Calculated properties

Formula  Space group  Functional  Remark  Result
FeMn₄Ge  C2/m  DFT (r2SCAN)  -  largest local moment 3.45 μ_B; volume magnetization μ0M 0.00 T; abs(P(EF)) 0.0 %; E(lowest non-FM order) − E(FM) -148.6 meV per magnetic atom
AuPtMn  Imm2  DFT-PBE  -  largest local moment 3.74 μ_B; volume magnetization μ0M 0.00 T; abs(P(EF)) 0.0 %; E(lowest non-FM order) − E(FM) -117 meV per magnetic atom
Na4Co3F12  P-1  r2SCAN+U  -  largest local moment 3.09 μ_B; volume magnetization μ0M 0.25 T; E(lowest non-FM order) − E(FM) -38 meV per magnetic atom
Sr3PuN4  Fmm2  DFT (r2SCAN)  -  largest local moment 2.10 μ_B; volume magnetization μ0M 0.17 T; E(lowest non-FM order) − E(FM) 2 meV per magnetic atom
MnReB  Fmmm  DFT (r2SCAN)  -  largest local moment 3.00 μ_B; volume magnetization μ0M 0.00 T; abs(P(EF)) 0.0 %; E(lowest non-FM order) − E(FM) -136 meV per magnetic atom
Li2CaZn5Fe2O10  P1  DFT (r2SCAN)  the magnetic order is undecided  largest local moment 3.68 μ_B; volume magnetization μ0M 0.00 T; E(lowest non-FM order) − E(FM) 0.0 meV per magnetic atom
ZrCoN  P4/nmm  DFT (r2SCAN)  the magnetic order is undecided  largest local moment 1.88 μ_B; volume magnetization μ0M 0.00 T; abs(P(EF)) 0.0 %; E(lowest non-FM order) − E(FM) -2 meV per magnetic atom
Co₅Li₂O₈  C2/m  r2SCAN+U  -  largest local moment 2.58 μ_B; volume magnetization μ0M 0.00 T; E(lowest non-FM order) − E(FM) -7 meV per magnetic atom
Fe₆TaGe₆  P6/mmm  DFT-PBE  -  largest local moment 2.04 μ_B; volume magnetization μ0M 0.00 T; abs(P(EF)) 0.0 %; E(lowest non-FM order) − E(FM) -46 meV per magnetic atom